First-principles data

1. Si3C2Sn (No. 119), under 20 GPa pressure: DFT (PBE) cell parameter a 2.927 Å, c 18.63 Å, density 4.724 g/cc, average distance from each atom to its closest neighbor 2.000 Å, min. Si–1NN distance 1.823 Å, maximum distance from Si to its first-shell neighbors 1.829 Å
2. La2O3 (No. 164), at the lattice parameters of Y2O3: PET-OMat-S (machine-learned potential) compression modulus 239 GPa [measured: unstrained La2O3 (A-type hexagonal, P-3m1): bulk modulus 113 GPa]
3. WMoO4 (No. 187): PBE+D3(BJ) hole effective mass mh* harmonically averaged over directions 0.494 m_e
4. LaLuSc2O6 (No. 164): AM05 electron effective mass m* 0.92 m_e
5. Ca3HfCAs2 (No. 187): MACE-MPA-0 (machine-learned potential) volume 25.1 Å^3/atom
6. Ga4TeSeS2, sheet: DFT (r2SCAN) computed smallest valence-to-conduction band gap at the same k-point 1.832 eV
7. MgZnSe2 (No. 160), under 4.5 GPa pressure: CHGNet 0.3.0 (machine-learned potential) volume 23.3 Å^3/atom
8. TaSbO5 (Pm), at 12 GPa: PET-OMat-S (machine-learned potential) volume 12.6 Å^3/atom
9. GaAl4PAs4 (No. 160): HSEsol computed band gap 1.88 eV
10. MgCl2 (No. 225): PBE+D3(BJ) density 2.548 g/cc, average distance from each atom to its closest neighbor 2.721 Å, cell parameter a 6.284 Å, closest interatomic contact involving magnesium 2.721 Å [measured: MgCl2 (chloromagnesite, R-3m): density 2.325 g/cm³]
11. PbSrHfTiO6 (No. 25): PW91 (remark: doubtful) electron effective mass m* 0.80 m_e
12. Al2Te3 (No. 146): DFT (LDA) electron effective mass m* 0.29 m_e